Crystal, Theory, Remark, log10(kf/s⁻¹) at 200 °C, log10(kf/s⁻¹) at 300 °C, log10(kf/s⁻¹) at 400 °C, "Common logarithm of the rate constant of the back reaction in s⁻¹ per site, at 300 °C and unit coverages"
elementary step PFO* + * → PF* + O* on Ru(0001), harmonic transition-state theory on r²SCAN+rVV10//rev-vdW-DF2, the same calculation in rev-vdW-DF2 missed its lab check on barriers, 1.7, 3.7, 5.1, -2.8